Computed values

We ran r²SCAN on an additional O atom in a-TaB2 (in one cell, at the highest saddle of the easiest endless path, with nearby atoms B 1.40, Ta 1.99, Ta 2.03 Å away) (remark: a learned potential made the glass) and found that its Bader effective charge of O is -1.46 e, its approximate partial volume of O is 10.2 Å³ and its Δr_max over all host atoms (found for Ta) is 0.69 Å.